{"formula": "CdAl4As4S", "sg": "Cm, No. 8", "xc": "HSE06", "calculated energy gap [eV]": 2.3}
{"formula": "TaSi2 (tantalum silicide)", "sg": "I4/mmm, No. 139", "xc": "PBEsol", "near-Fermi-level density of states (DOS, window half-width ≈ 0.4 eV) [states/eV per atom]": 0.280}
{"formula": "Ti3ZnAl", "sg": "Cmcm", "case": "(001) surface, 7.8 Å film", "xc": "MS-PBEl", "near-Fermi-level density of states (DOS, window half-width ≈ 0.2 eV) [states/eV per atom]": 1.200}
{"formula": "intermetallic MgPd9Cu2", "sg": "P4/mmm, No. 123", "case": "Zn dopant on a Cu site (ZnCu), 1 in 8", "xc": "HSE06", "substitution energy E_sub [eV]": -1.2}
{"formula": "Sc4Ru2ZnGa", "sg": "R-3m", "case": "(11-20) surface, 11.4 Å film", "xc": "HSE06", "near-Fermi-level density of states (DOS, window half-width ≈ 0.2 eV) [states/eV per atom]": 0.528}
{"formula": "TaMo10", "sg": "C2/m", "xc": "PET-MAD-S 1.6 (machine-learned potential)", "average volume per atom [A^3/atom]": 16}
{"formula": "SrCuSi3 (strontium copper silicide)", "sg": "I4mm, No. 107", "case": "Ge dopant on a Si site (GeSi) (5-fold site), 1 in 27", "xc": "r2SCAN", "near-Fermi-level density of states (DOS, window half-width ≈ 0.4 eV) [states/eV per atom]": 0.209}
{"formula": "RuSeTe", "sg": "P213, No. 198", "xc": "MS0", "remark": "doubtful: it includes the strain energy of another functional's geometry", "enthalpy of formation [eV per atom]": -0.4}